Compound; System; Theory; Remark; Result
S diffusion along the coherent interface of Ir(111) with Ru(0001); heterointerface cell of 1:1 surface cells at 0°, Ru lattice strained to fit by 0.5% and 0.5%; DFT-PBEsol; "the same calculation in r2SCAN missed its lab check; an idealized interface"; segregation energy referenced to the solute's lowest-energy site in bulk Ir (negative values favor segregation) -0.25 eV
Mg at the Σ3 (111)[1-10] symmetric tilt grain boundary (coherent twin) in fcc Ir; 1.3 solute atoms per nm²; DFT-PBEsol; the same calculation in r2SCAN missed its lab check; segregation energy at the most favorable segregation site, referenced to the lowest-energy bulk Ir site (negative means segregation is favorable) -0.20 eV
S diffusion along the coincidence interface of Ir(111) with two sheets of graphene; cell matching 13:16, misorientation 13.9°, strain on graphene -0.5%/-0.5%; rev-vdW-DF2; "the same calculation in r2SCAN missed its lab check; an idealized interface"; segregation energy referenced to the solute's lowest-energy site in bulk Ir (negative values favor segregation) -3.35 eV
Th diffusion along the coincidence interface of Ir(111) with Ti-terminated TiN(111); matched at 16:13 surface cells, rotated by 13.9°, TiN strained by 0.8% and 0.8%; DFT-PBEsol; "the same calculation in r2SCAN missed its lab check; an idealized interface"; segregation energy referenced to the solute's lowest-energy site in bulk Ir (negative values favor segregation) -0.72 eV